DFT results

transition state for O diffusion into Si-terminated NbSi2(10-12), 4.9 oxygen adatoms per square nanometer (5 per cell), all left on the surface but the most weakly bound, which is between its best surface site and its best buried site no deeper than 2.15 Å by rev-vdW-DF2 (remark: the saddle leads to a state with another adatom moved) → height of O above the clean surface's top atoms -0.99 Å, distance from O to the nearest Si 1.78 Å, distance from O to the nearest other O of the layer 2.35 Å, Bader charge of O -1.56 e